## reaction Mo(N(CH3)2)(NH)* + H* → Mo(NH)* + HN(CH3)2* on Mo/N-terminated β-Mo2N(001)
harmonic transition-state theory on RPBE//rev-vdW-DF2 results
remark: the saddle is only one stage's, and another may be higher; a much lower path may exist; DFT didn't follow the whole path
base-10 logarithm of the per-site forward rate constant in s⁻¹ at 200 °C and unit coverages: -6.3
base-10 logarithm of the per-site forward rate constant in s⁻¹ at 300 °C and unit coverages: -2.9
base-10 logarithm of the per-site forward rate constant in s⁻¹ at 400 °C and unit coverages: -0.5

## decomposition of surface-bound CH₃OH to surface-bound CH₃ and OH on silicon-terminated NiSi₂(111)
harmonic transition-state theory on optB88-vdW//rev-vdW-DF2 results
remark: the same calculation in rev-vdW-DF2 missed its lab check on barriers
base-10 logarithm of the forward reaction rate constant in s⁻¹ at 200 °C: 6.5
base-10 logarithm of the forward reaction rate constant in s⁻¹ at 300 °C: 7.8
base-10 logarithm of the forward reaction rate constant in s⁻¹ at 400 °C: 8.8
common logarithm of the rate constant of the back reaction in s⁻¹ per site, at 300 °C and unit coverages: -11.8
log10 of the reaction probability per gas-surface collision at 300 °C: -4.4

## reaction Rh(C2H4)2(Cp)* → Rh(C2H4)(Cp)* + C2H4* on Rh(111) precovered with 5.7 NH per nm², simulation cell of 1.57 nm² in the surface plane
harmonic transition-state theory on rev-vdW-DF2 results
remark: this method missed its lab check on clean surfaces' barriers; may be too fast, as any rise to the separated fragments isn't counted
base-10 logarithm of the forward reaction rate constant in s⁻¹ at 200 °C: -1.9
base-10 logarithm of the forward reaction rate constant in s⁻¹ at 300 °C: 1.0
base-10 logarithm of the forward reaction rate constant in s⁻¹ at 400 °C: 3.1
log10(sr) at 300 °C, with sr the reactive sticking coefficient without blocking by the layer: -9.5

## reaction Zn(Me-amd)* → Zn* + Me-amd* on Ni(111), Me-amd: N,N'-dimethylacetamidinate
harmonic transition-state theory on optB88-vdW//rev-vdW-DF2 results
remark: the same calculation in rev-vdW-DF2 missed its lab check on barriers
base-10 logarithm of the forward reaction rate constant in s⁻¹ at 200 °C: 9.6
base-10 logarithm of the forward reaction rate constant in s⁻¹ at 300 °C: 9.9
base-10 logarithm of the forward reaction rate constant in s⁻¹ at 400 °C: 10.2
common logarithm of the rate constant of the back reaction in s⁻¹ per site, at 300 °C and unit coverages: 6.7

## the reaction Ir(Me-amd)(CO)2* → Ir(CH3NC(CH3)NCH2)(CO)2* + H* on Ir(111), Me-amd: N,N'-dimethylacetamidinate
harmonic transition-state theory on r2SCAN+rVV10//rev-vdW-DF2 results
remark: the same calculation in rev-vdW-DF2 missed its lab check on barriers; the barrier may be too low, as DFT didn't follow the whole path
base-10 logarithm of the forward reaction rate constant in s⁻¹ at 200 °C: 6.9
base-10 logarithm of the forward reaction rate constant in s⁻¹ at 300 °C: 7.3
base-10 logarithm of the forward reaction rate constant in s⁻¹ at 400 °C: 7.6
common logarithm of the rate constant of the back reaction in s⁻¹ per site, at 300 °C and unit coverages: 4.3
log10 of the reaction probability per gas-surface collision at 300 °C: 0.0

## reaction MoH2(Cp)* → MoH2* + (Cp)* on Mo(321)
harmonic transition-state theory on optB88-vdW//rev-vdW-DF2 results
remark: the same calculation in rev-vdW-DF2 missed its lab check on barriers; the barrier may be far too high, as the path may not begin at the reactant's lowest pose; DFT didn't follow the whole path
base-10 logarithm of the forward reaction rate constant in s⁻¹ at 200 °C: 1.6
base-10 logarithm of the forward reaction rate constant in s⁻¹ at 300 °C: 3.8
base-10 logarithm of the forward reaction rate constant in s⁻¹ at 400 °C: 5.4
common logarithm of the rate constant of the back reaction in s⁻¹ per site, at 300 °C and unit coverages: 0.5

## CH₂C(N)CH₂O* + O* → CH₂C(N)CHO* + OH* on Cu(111)
harmonic transition-state theory on optB88-vdW//rev-vdW-DF2 results
remark: the same calculation in rev-vdW-DF2 missed its lab check on barriers
base-10 logarithm of the per-site forward rate constant in s⁻¹ at 200 °C and unit coverages: 3.4
base-10 logarithm of the per-site forward rate constant in s⁻¹ at 300 °C and unit coverages: 5.1
base-10 logarithm of the per-site forward rate constant in s⁻¹ at 400 °C and unit coverages: 6.2
common logarithm of the rate constant of the back reaction in s⁻¹ per site, at 300 °C and unit coverages: -1.2

## CH₂CC* + O* → CHCC* + OH* on Ru(10-11)
harmonic transition-state theory on rev-vdW-DF2 results
remark: this method missed its lab check on barriers
base-10 logarithm of the per-site forward rate constant in s⁻¹ at 200 °C and unit coverages: -3.2
base-10 logarithm of the per-site forward rate constant in s⁻¹ at 300 °C and unit coverages: -0.3
base-10 logarithm of the per-site forward rate constant in s⁻¹ at 400 °C and unit coverages: 1.8
common logarithm of the rate constant of the back reaction in s⁻¹ per site, at 300 °C and unit coverages: 2.0

## elementary step NHNH* → NHN* + H* on the N-terminated (10-11) surface of ε-phase TaN
harmonic transition-state theory on optB88-vdW//rev-vdW-DF2 results
remark: the same calculation in rev-vdW-DF2 missed its lab check on barriers
base-10 logarithm of the forward reaction rate constant in s⁻¹ at 200 °C: 0.5
base-10 logarithm of the forward reaction rate constant in s⁻¹ at 300 °C: 2.7
base-10 logarithm of the forward reaction rate constant in s⁻¹ at 400 °C: 4.3
common logarithm of the rate constant of the back reaction in s⁻¹ per site, at 300 °C and unit coverages: -1.7
log10 of the reaction probability per gas-surface collision at 300 °C: 0.0

## Ti(HI)NI* fragmentation step giving TiNI* + HI* on a TiN(100) slab with an N/Ti mixed termination
harmonic transition-state theory on optB88-vdW//rev-vdW-DF2 results
remark: the same calculation in rev-vdW-DF2 missed its lab check on barriers
base-10 logarithm of the forward reaction rate constant in s⁻¹ at 200 °C: 8.4
base-10 logarithm of the forward reaction rate constant in s⁻¹ at 300 °C: 9.1
base-10 logarithm of the forward reaction rate constant in s⁻¹ at 400 °C: 9.7
common logarithm of the rate constant of the back reaction in s⁻¹ per site, at 300 °C and unit coverages: 12.4

## elementary step SiCl₂CH₂CHCH₂* → SiClCH₂CHCH₂* + Cl* at the Ni/Si-terminated (111) surface of NiSi
harmonic transition-state theory on rev-vdW-DF2 results
remark: this method missed its lab check on barriers
base-10 logarithm of the forward reaction rate constant in s⁻¹ at 200 °C: 11.5
base-10 logarithm of the forward reaction rate constant in s⁻¹ at 300 °C: 11.8
base-10 logarithm of the forward reaction rate constant in s⁻¹ at 400 °C: 12.0

## AlBrI₂(ads) → AlBrI(ads) + I(ads) on Al-terminated Al₃Ti(110)
harmonic transition-state theory on rev-vdW-DF2 results
remark: this method missed its lab check on barriers
base-10 logarithm of the forward reaction rate constant in s⁻¹ at 200 °C: 12.1
base-10 logarithm of the forward reaction rate constant in s⁻¹ at 300 °C: 12.2
base-10 logarithm of the forward reaction rate constant in s⁻¹ at 400 °C: 12.2
common logarithm of the rate constant of the back reaction in s⁻¹ per site, at 300 °C and unit coverages: 11.9
log10 of the reaction probability per gas-surface collision at 300 °C: 0.0

## the reaction CH3NH2* → CH3NH* + H* on Si-terminated CoSi2(111)
harmonic transition-state theory on rev-vdW-DF2 results
remark: this method missed its lab check on barriers
base-10 logarithm of the forward reaction rate constant in s⁻¹ at 200 °C: 5.2
base-10 logarithm of the forward reaction rate constant in s⁻¹ at 300 °C: 6.5
base-10 logarithm of the forward reaction rate constant in s⁻¹ at 400 °C: 7.5
common logarithm of the rate constant of the back reaction in s⁻¹ per site, at 300 °C and unit coverages: 4.2
log10 of the reaction probability per gas-surface collision at 300 °C: -0.7

## elementary step CH₂NH* → CHNH* + H* at the Al/Ni-terminated (110) surface of NiAl
harmonic transition-state theory on RPBE//rev-vdW-DF2 results
base-10 logarithm of the forward reaction rate constant in s⁻¹ at 200 °C: 8.3
base-10 logarithm of the forward reaction rate constant in s⁻¹ at 300 °C: 9.2
base-10 logarithm of the forward reaction rate constant in s⁻¹ at 400 °C: 9.8
common logarithm of the rate constant of the back reaction in s⁻¹ per site, at 300 °C and unit coverages: 8.2
log10 of the reaction probability per gas-surface collision at 300 °C: -6.1

## reaction SiCl* + H* → HCl* + Si* on Si-terminated tetragonal MoSi2(112) precovered with 7.3 Si per nm², simulation cell of 1.24 nm² in the surface plane
harmonic transition-state theory on optB88-vdW//rev-vdW-DF2 results
remark: the same calculation in rev-vdW-DF2 missed its lab check on clean surfaces' barriers; the surface itself rearranges; the layer rearranges into a lower form than its reference; the barrier may be too high, as the path starts above the reactants' lowest state; the search may have missed a lower arrangement of the layer
base-10 logarithm of the per-site forward rate constant in s⁻¹ at 200 °C and unit coverages: -7.0
base-10 logarithm of the per-site forward rate constant in s⁻¹ at 300 °C and unit coverages: -3.4
base-10 logarithm of the per-site forward rate constant in s⁻¹ at 400 °C and unit coverages: -0.8
common logarithm of the rate constant of the back reaction in s⁻¹ per site, at 300 °C and unit coverages: 8.9

## SiH₂CH₂CHCH₂* dissociation to SiHCH₂CHCH₂* + H* on Si-terminated RhSi(011), a MnP-type structure indexed with b < a < c
harmonic transition-state theory on rev-vdW-DF2 results
remark: this method missed its lab check on barriers; no saddle was found on the path
base-10 logarithm of the forward reaction rate constant in s⁻¹ at 200 °C: 9.6
base-10 logarithm of the forward reaction rate constant in s⁻¹ at 300 °C: 10.4
base-10 logarithm of the forward reaction rate constant in s⁻¹ at 400 °C: 11.0
common logarithm of the rate constant of the back reaction in s⁻¹ per site, at 300 °C and unit coverages: 8.7

## decomposition of surface-bound SiI₂N(CH₃)₂ to surface-bound N(CH₃)₂ and SiI₂ on silicon-terminated Mo₃Si(110)
harmonic transition-state theory on r2SCAN+rVV10//rev-vdW-DF2 results
remark: the same calculation in rev-vdW-DF2 missed its lab check on barriers
base-10 logarithm of the forward reaction rate constant in s⁻¹ at 200 °C: 3.8
base-10 logarithm of the forward reaction rate constant in s⁻¹ at 300 °C: 5.2
base-10 logarithm of the forward reaction rate constant in s⁻¹ at 400 °C: 6.1
common logarithm of the rate constant of the back reaction in s⁻¹ per site, at 300 °C and unit coverages: 8.8

## reaction Hf(CH3NCH2)(N(CH3)2)3* → Hf(N(CH3)2)3* + CH3NCH2* on Hf/N-terminated HfN(100)
harmonic transition-state theory on rev-vdW-DF2 results
remark: this method missed its lab check on barriers; the program warned about an electronic state; no saddle, as the path falls straight to the products
base-10 logarithm of the forward reaction rate constant in s⁻¹ at 200 °C: -0.5
base-10 logarithm of the forward reaction rate constant in s⁻¹ at 300 °C: 1.9
base-10 logarithm of the forward reaction rate constant in s⁻¹ at 400 °C: 3.5
common logarithm of the rate constant of the back reaction in s⁻¹ per site, at 300 °C and unit coverages: 5.8

## the reaction SiH3CH3* → CH3* + SiH3* on Si-terminated TiSi(210) (axes b < c < a)
harmonic transition-state theory on rev-vdW-DF2 results
remark: this method missed its lab check on barriers
base-10 logarithm of the forward reaction rate constant in s⁻¹ at 200 °C: 0.8
base-10 logarithm of the forward reaction rate constant in s⁻¹ at 300 °C: 2.8
base-10 logarithm of the forward reaction rate constant in s⁻¹ at 400 °C: 4.3
common logarithm of the rate constant of the back reaction in s⁻¹ per site, at 300 °C and unit coverages: 6.4
log10 of the reaction probability per gas-surface collision at 300 °C: -3.9

## CH₂CHC* ⟶ CHCHC* + H* dissociation on the mixed Ru/Si-terminated (110) facet of RuSi (CsCl type)
harmonic transition-state theory on optB88-vdW//rev-vdW-DF2 results
remark: the same calculation in rev-vdW-DF2 missed its lab check on barriers
base-10 logarithm of the forward reaction rate constant in s⁻¹ at 200 °C: -1.2
base-10 logarithm of the forward reaction rate constant in s⁻¹ at 300 °C: 1.3
base-10 logarithm of the forward reaction rate constant in s⁻¹ at 400 °C: 3.0
common logarithm of the rate constant of the back reaction in s⁻¹ per site, at 300 °C and unit coverages: 2.6

## reaction Ti(C6H6)2* → Ti(cyclo[CCHCHCHCHCH])(C6H6)* + H* on Si-terminated C54-TiSi2(111) precovered with 15.4 Si per nm², simulation cell of 1.82 nm² in the surface plane
harmonic transition-state theory on RPBE//rev-vdW-DF2 results
remark: the surface itself rearranges; the barrier may be too high, as the path starts above the reactants' lowest state; the layer is metastable; the barrier may be too low, as DFT didn't follow the whole path
base-10 logarithm of the forward reaction rate constant in s⁻¹ at 200 °C: 0.9
base-10 logarithm of the forward reaction rate constant in s⁻¹ at 300 °C: 2.9
base-10 logarithm of the forward reaction rate constant in s⁻¹ at 400 °C: 4.4

## surface step RuCl(CO)₃* + AlH₃Cl* → RuHCl(CO)₃* + AlH₂Cl* on the aluminum-terminated (100) face of RuAl
harmonic transition-state theory on rev-vdW-DF2 results
remark: this method missed its lab check on barriers; only an estimate, as no saddle converged
base-10 logarithm of the per-site forward rate constant in s⁻¹ at 200 °C and unit coverages: 3.0
base-10 logarithm of the per-site forward rate constant in s⁻¹ at 300 °C and unit coverages: 5.1
base-10 logarithm of the per-site forward rate constant in s⁻¹ at 400 °C and unit coverages: 6.6
common logarithm of the rate constant of the back reaction in s⁻¹ per site, at 300 °C and unit coverages: 9.6

## CHC(a) → CH(a) + C(a), CoSi(100), Co/Si termination
harmonic transition-state theory on RPBE//rev-vdW-DF2 results
base-10 logarithm of the forward reaction rate constant in s⁻¹ at 200 °C: -6.0
base-10 logarithm of the forward reaction rate constant in s⁻¹ at 300 °C: -2.7
base-10 logarithm of the forward reaction rate constant in s⁻¹ at 400 °C: -0.5

## SiClF₃* → SiF₃* + Cl* on the Si-terminated tetragonal WSi₂(112) surface
harmonic transition-state theory on rev-vdW-DF2 results
remark: this method missed its lab check on barriers
base-10 logarithm of the forward reaction rate constant in s⁻¹ at 200 °C: 6.8
base-10 logarithm of the forward reaction rate constant in s⁻¹ at 300 °C: 7.7
base-10 logarithm of the forward reaction rate constant in s⁻¹ at 400 °C: 8.3
common logarithm of the rate constant of the back reaction in s⁻¹ per site, at 300 °C and unit coverages: -3.3
log10 of the reaction probability per gas-surface collision at 300 °C: -5.9